When the band of the twist of SiH2 bonded to Cl and O (one mode per cell) at the reacting site after the step O-SiMe3* + SiH2Cl2 → O-SiH2Cl* + SiMe3Cl (earlier: SiMe3(NMe2) binds at O-H and loses NMe2 as HNMe2) on α-cristobalite SiO2(101) surface with 4.9 single silanol groups per nm² (simulation cell of 1.6 nm²) is calculated with r2SCAN+rVV10 (remark: not checked against measurements; the product may have lower forms), the infrared intensity per cell for polarization perpendicular to the surface is 1.4 km/mol.